Calculated properties

| formula | system | functional | remark | result |
|---|---|---|---|---|
| α-cristobalite SiO2(101) with 4.9 NH2 per nm² | etch step (*O)3Si(NH2) + HCl(g) → (*O)2SiCl(NH2) + *OH (HCl breaking the Si-O back bond), 1.63 nm² cell | r²SCAN+rVV10 | the surface is metastable, as it has a lower form | length of the new Si-Cl bond in the product 2.07 Å; length of the new O-H bond in the product 0.97 Å |
| β-Si3N4(0001) with 6.0 Cl and 6.0 NH per nm² | etch step (*N)2(*NH)SiCl + HCl(g) → (*N)(*NH)SiCl2 + *NH (HCl breaking the Si-N back bond (to *N)), 1.50 nm² cell | r²SCAN+rVV10 | the product is barely a minimum | length of the new Si-Cl bond in the product 2.13 Å; length of the new N-H bond in the product 1.00 Å |